Simulation summary

Compound; Space group; Case; Theory; Result
ordered Zr₀.₅Ti₀.₅Ge(112̄0); P6̄m2, No. 187; slab thickness = 5.9 Å; PBE; N(E) within ~0.2 eV of E_F 0.704 states/eV per atom
Y2Ni2Ge; Immm; (100) surface, 8.2 Å film; r2SCAN; N(E) within ~0.2 eV of E_F 0.680 states/eV per atom
PdPtGe₂(100); Pmn2₁, No. 31; slab thickness = 7.3 Å; PBE; N(E) within ~0.2 eV of E_F 0.416 states/eV per atom
Ru2ZnSi; P4/mmm; -; PBE; "N(E) within ~0.2 eV of E_F 0.881 states/eV per atom; ⟨v_F⟩ 3.896 10⁵ m/s"